{"compound": "K2Sn(NH2)6", "space_group": "R-3", "method": "r²SCAN", "field gradient Vzz (K) [×10²¹ V/m²]": -1.73, "field gradient's asymmetry (K)": 0.00, "quadrupole coupling size (K) [MHz]": 2.53, "highest NQR line (K) [MHz]": 1.26, "field gradient Vzz (Sn) [×10²¹ V/m²]": 1.47, "field gradient's asymmetry (Sn)": 0.00}
{"compound": "K2ZrS3", "space_group": "Cmcm, #63", "method": "r2SCAN+rVV10", "field gradient Vzz (K) [×10²¹ V/m²]": -1.40, "field gradient's asymmetry (K)": 0.56, "quadrupole coupling size (K) [MHz]": 2.04, "highest NQR line (K) [MHz]": 1.07, "field gradient Vzz (Zr) [×10²¹ V/m²]": 3.51, "field gradient's asymmetry (Zr)": 0.62}
{"compound": "C28H28N2NiO2S4", "space_group": "P-1", "method": "r2SCAN+rVV10", "field gradient Vzz (N) [×10²¹ V/m²]": -6.79, "field gradient's asymmetry (N)": 0.26, "quadrupole coupling size (N) [MHz]": 3.35, "highest NQR line (N) [MHz]": 2.74, "field gradient Vzz (Ni) [×10²¹ V/m²]": -2.63, "field gradient's asymmetry (Ni)": 0.47}
{"compound": "C10H4Cl4N2O2", "space_group": "C2/c, #15", "method": "r2SCAN+rVV10", "field gradient Vzz (O) [×10²¹ V/m²]": 14.1, "field gradient's asymmetry (O)": 0.26, "quadrupole coupling size (O) [MHz]": 8.75, "highest NQR line (O) [MHz]": 2.59, "field gradient Vzz (N) [×10²¹ V/m²]": -7.96, "field gradient's asymmetry (N)": 0.06}